DFT results

Q: What does HSE06+BSE give for tetragonal AlN (aluminum nitride) (space group No. 136)?
A: The refractive index at 589 nm with excitons is 2.145.
In the lab, AlN (P63mc) shows a refractive index of 2.19 (at 589 nm).

Task: estimate the HSE result for hexagonal Ca3CuAl3Si2 (space group No. 189) (remark: doubtful: it includes the strain energy of another functional's geometry).
Answer: formation energy -0.41 eV/atom

Q: What does r²SCAN give for hexagonal YNi6P4 (space group No. 187)?
A: The density is 6.994 g/cm³, the mean distance to the nearest neighbour is 2.315 Å, the lattice constant a is 6.564 Å, the lattice constant c is 3.595 Å and the mean distance from the Y site to its 12 nearest neighbours is 2.865 Å.

Q: What does GGA-PBEsol give for tetragonal ordered Si0.1Ge0.9 (space group No. 119)?
A: The lowest optical phonon at the zone centre (negative if imaginary) is 61.26 cm⁻¹.